Calculated properties

We ran r²SCAN+rVV10 on a (0001)-oriented surface of layered CrLiO2 (space group R-3m) (remark: about 2.1 eV more on a face of like energy) and found that its CBM depth below vacuum (semi-local functional) is -0.68 eV and its semilocal ionization energy is 2.28 eV.
We ran DFT-r2SCAN on Mn6AlSi (space group P4/mmm) and found that its volumetric mass density is 6.30 g/cm^3, its decomposition energy (negative if stable) is 1 meV atom⁻¹, its cohesive energy per atom is 3.69 eV atom⁻¹ and its total density of states (TDOS) at EF is 0.55 per eV per atom.
When Ta5HfC5 (space group C2/m) is calculated with DFT-r2SCAN, the elastic shear modulus is 184 GPa and the Young's modulus is 455 GPa.
We ran the study of a defect (r²SCAN+rVV10, against HSE06's band edges) on the As_Se defect in Re3Se4Br (space group P21/c) and found that its defect formation energy for a midgap Fermi level, minimized over the allowed atomic chemical potentials is 0.50 eV.
When Sr3MnTi2O9 (space group P-3m1) is calculated with DFT-r2SCAN, the elastic shear modulus is 124 GPa and the Young's modulus is 306 GPa.
When a (11-22)-oriented surface of Bi3Sr5 (space group P63/mcm) is calculated with DFT-r2SCAN, the workfunction is 2.88 eV.
We ran r²SCAN (on a learned potential's structures, which DFT didn't relax again where its forces were small, with any size correction from that potential's own relaxations) on TaAgN2 (space group I-42d) (ion: Cu, by: interstitial, charge: 0, directions: 1) and found that its Em(Cu_i) for the lowest-barrier path in a neutral cell is 0.954 eV.
We ran DFT-r2SCAN on Rh3NiB3 (space group R-3) and found that its K0 is 244 GPa.
When Cu2MgCe2 (space group P4/mbm) is calculated with DFT-r2SCAN, the volumetric mass density is 6.12 g/cm^3, the decomposition energy (negative if stable) is -6 meV atom⁻¹, the cohesive energy per atom is 3.61 eV atom⁻¹ and the total density of states (TDOS) at EF is 0.97 per eV per atom.
We ran G0W0 with spin-orbit coupling on LaBN2 (space group P-1) and found that its calculated band gap is 3.61 eV.
We ran DFT-r2SCAN on Fe3MnSi8 (space group P4/mmm) and found that its volumetric mass density is 5.00 g/cm^3, its decomposition energy (negative if stable) is 67 meV atom⁻¹, its cohesive energy per atom is 4.75 eV atom⁻¹ and its total density of states (TDOS) at EF is 0.34 per eV per atom.
We ran DFT-HSE06 on Ta3GdO9 (space group Pnma) and found that its calculated band gap is 4.32 eV.